DFT results

With anisotropic Eliashberg theory in r2SCAN, we obtain for trigonal Ge₂Ta₂Tc₅ (P3m1) an anisotropic Eliashberg Tc (r2SCAN) of 0.0 K.